Q: What does r²SCAN ΔSCF on r²SCAN+rVV10 geometries give for a C atom (bonded to 3 H and C; C-C 1.52 Å; one of 2 alike) of intact adsorbed Ti(OiPr)4 on clean Cu(111) (coverage 0.67 per nm²) (remark: not checked against measurements)?
A: The initial-state part of the C 1s shift (relative to C bonded to 3 H and C in gaseous Ti(OiPr)4, after adding the adsorbate-free surface's work function) is 2.07 eV.

Task: estimate the r²SCAN ΔSCF on r²SCAN+rVV10 geometries result for a C atom (in C8H20N2OTa; bonded to 2 H, N and C; one of 2 alike) of the adsorbed product of the step O-Ta(NtBu)(NEt2)2* + H2O → O-Ta(NtBu)(NEt2)(OH)* + HNEt2 (earlier: Ta(NtBu)(NEt2)3 binds at O-H and loses NEt2 as HNEt2) on hydroxylated hexagonal La2O3(0001), with 10.0 OH per nm² (coverage 0.83 per nm²) (remark: not checked against measurements; one of several forms of this termination; the surface is metastable, as it has a lower form; the product may have lower forms).
Answer: initial-state part of the C 1s shift (relative to C bonded to 2 H, N and C in gaseous Ta(NtBu)(NEt2)3, a mean over 6 such atoms) -0.73 eV

Task: estimate the r²SCAN ΔSCF on r²SCAN+rVV10 geometries result for a C atom (in C3H9Si; bonded to 3 H and Si; one of 3 alike) of the adsorbed product of the step N-H* + SiMe3(NMe2) → N-SiMe3* + HNMe2 on NH2/NH-terminated β-Si3N4(10-10) with 4.5 NH2 nm⁻² and 4.5 NH nm⁻² (coverage 0.76 per nm²) (remark: not checked against measurements; the product may have lower forms).
Answer: C 1s XPS binding energy shift due to initial-state effects, relative to C attached to 3 H and Si in N-(trimethylsilyl)dimethylamine (TMSDMA) vapor 0.01 eV

Q: What does r²SCAN ΔSCF on r²SCAN+rVV10 geometries give for a C atom (in C2H2; bonded to H and C, and to Si of the surface; one of 2 alike) of reacted C2H2 (inserted into a surface Si-Si bond) on Si(100)-(2×1), with one OH and one H on each dimer, and every OH on the same side of the row (coverage 0.85 per nm²) (remark: not checked against measurements; the surface is metastable, as it has a lower form; other products may be lower)?
A: The ΔEIS(C 1s) relative to C bonded to H and C in gaseous C2H2 is 0.10 eV.

Task: estimate the r²SCAN ΔSCF on r²SCAN+rVV10 geometries result for a C atom (in C8H21N2Si; bonded to 3 H and C; one of 3 alike) of reacted SiH2(NEt2)2 (split into C8H21N2Si (on W) and H (on W)) on bare W(110) (coverage 0.67 per nm²) (remark: not checked against measurements; other products may be lower).
Answer: initial-state part of the C 1s shift (relative to C bonded to 3 H and C in gaseous SiH2(NEt2)2, after adding the adsorbate-free surface's work function) 1.39 eV

Task: estimate the r²SCAN ΔSCF on r²SCAN+rVV10 geometries result for a C atom (in a molecule with no bond to the surface; bonded to H and 2 C; one of 4 alike) of intact adsorbed benzotriazole on H_fcc/Ru(0001) at θ_H = 1 (coverage 0.99 per nm²) (remark: not checked against measurements).
Answer: initial-state part of the C 1s shift (relative to C bonded to H and 2 C in gaseous benzotriazole, a mean over 4 such atoms, after adding the adsorbate-free surface's work function) 0.37 eV

Task: estimate the r²SCAN ΔSCF on r²SCAN+rVV10 geometries result for a C atom (in C8H20N2Si; bonded to 3 H and C; one of 4 alike) of reacted SiH2(NEt2)2 (split into C8H20N2Si (on Ir) and 2 × H (on Ir)) on clean Ir(111) (coverage 0.63 per nm²) (remark: not checked against measurements; other products may be lower).
Answer: initial-state part of the C 1s shift (relative to C bonded to 3 H and C in gaseous SiH2(NEt2)2, after adding the adsorbate-free surface's work function) 1.57 eV